We ran PBEsol on La8Pt2Se2TeS3 [C2/m] (-0.75% biaxial strain in the (100) plane) and found that its volume is 27 Å³ per atom.
When La$_3$LuBiSb$_3$ [Amm2] ((001) plane strained biaxially by +0.75%) is calculated with r2SCAN, the lattice constant a is 4.614 Å, the lattice constant b is 13.04 Å, the lattice constant c is 9.097 Å, the density is 7.073 g/cm³, the mean distance to the nearest neighbour is 3.201 Å and the shortest distance from Bi to its first shell of neighbours is 3.185 Å.
We ran HSE06 on Ag7Sn [Fmmm] and found that its formation energy is 0.0 eV per atom.
We ran HSE06 on MgHfN2 [P3m1] (-1.5% biaxial strain in the (11-20) plane) and found that its volume is 12 Å³ per atom.
We ran WC on Cu$_2$InBi$_2$ [P2$_1$/m] (constrained to the Au$_2$InBi$_2$ lattice) (remark: doubtful) and found that its density of states within about 0.2 eV of the Fermi level is 0.412 states/eV per atom.
We ran PET-OMat-S (machine-learned potential) on Au$_2$MgSiS$_3$Se [Cm] and found that its volume is 23 Å³ per atom.
When Ta8Sb [I4/mmm] is calculated with r2SCAN, the density of states within about 0.2 eV of the Fermi level is 0.896 states/eV per atom.
We ran r2SCAN+rVV10 on 2H-WTe2 [P63/mmc] and found that its reflectance at 589 nm is 42.34 %, its refractive index at 589 nm is 4.427, its extinction coefficient at 589 nm is 1.122, its refractive index at 193 nm is 1.389 and its extinction coefficient at 193 nm is 2.108.
When AuRh7 [Fm-3m] (-1.2% uniaxial strain along [110]) is calculated with SevenNet-0 (machine-learned potential), the volume is 15 Å³ per atom.
When ordered Hf$_{0.5}$Zr$_{0.5}$GeO$_4$ [Pm] is calculated with r2SCAN (remark: doubtful), the electron effective mass is 0.83 electron masses.
When Zr2TiS3Se3 [R3] is calculated with r2SCAN, the hole mass (harmonic mean over directions) is 0.275 m_e.
We ran r2SCAN+rVV10 on AuIn2SnBi [P3m1] (+1.5% biaxial strain in the (0001) plane) and found that its density of states within about 0.2 eV of the Fermi level is 0.438 states/eV per atom.
We ran rVV10 on Cd$_3$Zn$_3$SeTe$_5$ [P3m1] (remark: doubtful: the gap is so narrow that the bands may be crossed or inverted) and found that its theoretical smallest direct gap is 0.119 eV.
When LaRhSi$_2$ [Cmcm] (+1% [010] uniaxial strain) is calculated with PBEsol, the density of states within about 0.2 eV of the Fermi level is 0.546 states/eV per atom, the energy relative to the unstrained cell is 0.898 meV/atom and the uniaxial stress, positive in tension is 1.464 GPa.
We ran SevenNet-0 (machine-learned potential) on Heusler MnRu$_2$Sb and found that its formation energy is -0.2 eV per atom.
We ran AM05 on Mg$_2$CoAs$_2$O$_8$ [P$\bar{1}$] (remark: doubtful: it includes the strain energy of another functional's geometry) and found that its formation energy is -1.5 eV per atom.
When Mg$_3$NbN$_3$ [Cmcm] is calculated with PET-OMat-S (machine-learned potential), the volume is 13 Å³ per atom.
When Sc$_5$RuAg$_4$ [P4/mmm] is calculated with PBEsol, the formation energy is -0.4 eV per atom.
We ran r2SCAN on Hf$_3$Zr$_3$PtSb$_2$ [P$\bar{6}$2m] ((0001) plane strained biaxially by -1%) and found that its density of states within about 0.2 eV of the Fermi level is 0.614 states/eV per atom, its energy relative to the unstrained cell is 3.484 meV/atom and its mean in-plane stress, positive in tension is -2.428 GPa.
When delafossite CuAlO$_2$ [R$\bar{3}$m] (-1% [0001] uniaxial strain) is calculated with PBEsol+DMFT, the theoretical band gap is 4.1 eV.
When CuHf [Pm-3m] is calculated with LDA (remark: doubtful: it includes the strain energy of another functional's geometry), the formation energy is -0.1 eV per atom.
When Ti$_2$MoAl$_3$ [Cmmm] is calculated with PET-OMat-S (machine-learned potential), the volume is 16 Å³ per atom.
We ran r2SCAN+rVV10 on Mg2C3 [Pnnm] (at 3 GPa) and found that its onset of strong absorption (10 per μm) is 3.296 eV, its reflectance at 589 nm is 20.75 %, its refractive index at 589 nm is 2.674, its extinction coefficient at 589 nm is 0.000, its refractive index at 193 nm is 1.202 and its extinction coefficient at 193 nm is 0.942.
We ran r2SCAN on Si$_2$C$_3$ [C2/m] (+2% [100] uniaxial strain) and found that its hole mass (harmonic mean over directions) is 0.423 m_e, its energy relative to the unstrained cell is 4.407 meV/atom and its uniaxial stress, positive in tension is 6.906 GPa.
We ran PBEsol on LaGdNi$_4$Ga$_2$ [P$\bar{6}$m2] (remark: without LO-TO splitting) and found that its highest zone-center phonon is 251 cm⁻¹.
We ran EAM (force field) on Pd$_6$Cu [R$\bar{3}$] and found that its bulk modulus is 188 GPa.
When Li$_2$CdSiS$_2$Se$_2$ [Cc] ((001) plane strained biaxially by +1.5%) is calculated with vdW-DF-C09, the hole mass (harmonic mean over directions) is 0.852 m_e.
We ran PBEsol on NaCuZrO$_3$ [Cmcm] and found that its volume is 14 Å³ per atom.
When UNi2In [Fm-3m] (+2.4% biaxial strain in the (001) plane) is calculated with r2SCAN (remark: without LO-TO splitting), the highest zone-center phonon is 164 cm⁻¹.
We ran mBEEF on TaMo3Se6Te2 [P3m1] and found that its density of states within about 0.4 eV of the Fermi level is 0.232 states/eV per atom, its spin polarisation near the Fermi level is -2.95 % and its largest spin moment on one atom is 0.426 μB.
We ran r2SCAN on SnPb$_3$S$_2$SeTe [I4mm] (remark: doubtful: the gap is so narrow that the bands may be crossed or inverted) and found that its theoretical band gap is 0.1 eV.
When TaCuGa$_2$ [P4/mmm] is calculated with MS2, the volume is 14 Å³ per atom.